DFT results

a Ge vacancy with added 4 H near the interface of pseudomorphic Si0.5Ge0.5 on Si(001), 3.5 Å into the Si0.5Ge0.5 from interface 1
functional: r2SCAN
remark: one site in one model; not checked against measurements
binding energy (positive if bound) relative to 4 free H atoms (Fermi level at mid-gap of Si0.5Ge0.5): 10.95 eV
binding energy (positive if bound) relative to 4 free H atoms (Fermi level at the CBM of Si0.5Ge0.5): 10.54 eV